First-principles data

- MgAgCu2 (I4/mmm): DFT (PBEsol) elastic stiffness c13 96.72 GPa, elastic stiffness c33 136.4 GPa, elastic stiffness c44 69.40 GPa, Poisson's ratio (Voigt–Reuss–Hill average) 0.328, polycrystalline longitudinal sound velocity 4.632 km s⁻¹, polycrystalline shear wave velocity 2.341 km s⁻¹
- KAuCdS2 (P2/c), (010) surface, 21.4 Å film: r2SCAN+rVV10 surface energy 0.64 J m-2
- wadsleyite (magnesium orthosilicate) (Imma), substitutional Pt on the Si site (Pt_Si), 1 of 8 replaced: r2SCAN+rVV10 computed largest spacing between adjacent energy levels near the Fermi level 2.651 eV, computed energy gap between occupied and unoccupied states 1.029 eV; vs measured: undoped Mg2SiO4 (forsterite, Pnma): optical gap = 7.5 eV (single crystal, onset of absorption, possibly excitonic, band gap may be higher, optical transmission)
- Pd7AuAl8 (Cm): BEEF-vdW electronic density of states near the Fermi level (within about 0.4 eV) 0.382 states/eV per atom
- PuBr3-type neodymium bromide, free-standing 2D crystal, 1 layer thick: rVV10 ionization potential (IP) 6.71 eV
- PtAg2Cu3(110) surface (Pmmm), 6.6 Å thick layer: r2SCAN+SOC vacuum work function 4.79 eV
- Ca2NiC2 (P-3m1), neutral C vacancy, 30-atom cell, from the pure elements: PET-OMat-S (machine-learned potential) formation enthalpy 2.09 eV
- LaGaAl3 (I4mm), neutral Al monovacancy (V_Al) (5-fold site), 45-site supercell, all Δμ = 0 relative to the elemental phases: PET-OMat-S (machine-learned potential) formation enthalpy 0.50 eV
- AgCd (Pm-3m), (110) surface, 9.4 Å film: DFT (PBEsol) (remark: doubtful) electronic density of states near the Fermi level (within about 0.2 eV) 0.320 states/eV per atom
- Cs2CdPb (Cmcm): DFT-LDA formation enthalpy -0.24 eV per atom
- BeNa2SnSe4 (I-42m): HSE06 hybrid DFT computed band-gap energy 1.32 eV
- NaC (Immm), (010) surface, 16.2 Å film: WC (remark: doubtful: it includes the strain energy of another functional's geometry) surface energy 0.51 J m-2